crystal	symmetry	method	remark	result
NaNbTe₂	P6̄m2, hexagonal	r2SCAN+rVV10	-	density 6.10 g/cm³; energy above competing phases 21 meV/atom; cohesive energy 3.98 eV/atom
KNa₃Ga₄Te₈	P2₁, monoclinic	HSE06 hybrid DFT	-	computed band gap with spin-orbit coupling 2.19 eV
Y2ThO4ClF	P-3m1	r2SCAN meta-GGA	-	computed band gap 2.85 eV
Na₄Ni₅Nb₂O₁₂	P2, monoclinic	r2SCAN+U	-	formation energy -1.93 eV/atom
Mn₈Ir₉Au₅Al₄	Cmmm, orthorhombic	r2SCAN meta-GGA	-	bulk modulus 181 GPa
Zr₃C₂Te	P6₃/mmc, hexagonal	r2SCAN meta-GGA	-	shear modulus 111 GPa; Young's modulus 271 GPa
Ga8Al7Ge2SiAs14	Cm	r2SCAN meta-GGA	-	volume 22.8 Å³/atom
MnCrHfO₇	P3̄, trigonal	r2SCAN+U+rVV10	the magnetic order is undecided	largest atomic moment 2.61 μB; magnetisation 0.29 T; lead of parallel spins over the best other order 0.0 meV per magnetic atom